First-principles data

r2SCAN predicts that tetragonal Mn$_{2}$Pt$_{2}$SbSe [No. 115] has an enthalpy of formation of -0.50 eV/atom.
r2SCAN+rVV10 predicts that Mg2InPSe2 [Imm2, no. 44] has an enthalpy of formation of -1.00 eV/atom.
r2SCAN+rVV10 gives Pb3Se2S [Cmcm] an enthalpy of formation of -0.64 eV/atom.
r2SCAN predicts that rhombohedral NaLi$_{4}$CuSb$_{2}$ [No. 160] has an enthalpy of formation of -0.56 eV/atom.
r2SCAN gives rhombohedral BaHfN$_{2}$ [No. 166] an enthalpy of formation of -1.37 eV/atom.
r2SCAN gives tetragonal TiTaAl$_{2}$ [No. 139] an enthalpy of formation of -0.38 eV/atom.
r2SCAN predicts that trigonal TiSnBO$_{3}$N [No. 143] has an enthalpy of formation of -2.21 eV/atom.
r2SCAN+rVV10 gives tetragonal ZnBeGe$_{2}$N$_{4}$ [No. 82] an enthalpy of formation of -0.57 eV/atom.
r2SCAN gives cubic AcSCl [No. 216] an enthalpy of formation of -2.68 eV/atom.
r2SCAN gives orthorhombic HfZr$_{7}$Si$_{10}$Se$_{2}$ [No. 38] an enthalpy of formation of -0.93 eV/atom.
r2SCAN predicts that hexagonal LiAlSi$_{2}$C$_{3}$ [No. 194] has an enthalpy of formation of -0.11 eV/atom.
r2SCAN gives orthorhombic LaNiZn [No. 62] an enthalpy of formation of -0.35 eV/atom.
HSE06+D3 predicts that chalcopyrite MgSnSb$_{2}$ has an enthalpy of formation of -0.13 eV/atom.
r2SCAN predicts that Zr5AgHg2 [P42/mcm] has an enthalpy of formation of -0.16 eV/atom.
r2SCAN predicts that triclinic Ag$_{16}$Cu$_{7}$Rh(PO$_{4}$)$_{8}$ [No. 1] has an enthalpy of formation of -1.22 eV/atom.
r2SCAN gives hexagonal Hf$_{12}$PbGe$_{5}$C$_{6}$ [No. 189] an enthalpy of formation of -0.85 eV/atom.
r2SCAN gives orthorhombic Mg$_{2}$Al [No. 70] an enthalpy of formation of 0.04 eV/atom.
r2SCAN predicts that hexagonal MgTaN$_{2}$ [No. 194] has an enthalpy of formation of -1.14 eV/atom.
r2SCAN gives Al4N5H3 [P3] an enthalpy of formation of -1.17 eV/atom.
r2SCAN gives monoclinic Zn$_{2}$Zr$_{7}$N$_{10}$ [No. 12] an enthalpy of formation of -1.53 eV/atom.
vdW-DF3-opt2 predicts that rhombohedral HgGa$_{2}$Se$_{2}$ [No. 166] has an enthalpy of formation of -0.42 eV/atom.
r2SCAN+rVV10 predicts that ZrS [P4/nmm] has an enthalpy of formation of -1.71 eV/atom.
r2SCAN+U predicts that rhombohedral Ni$_{16}$Si$_{7}$PoO$_{32}$ [No. 160] has an enthalpy of formation of -1.87 eV/atom.
r2SCAN gives orthorhombic NdMg$_{2}$Ni [No. 63] an enthalpy of formation of -0.20 eV/atom.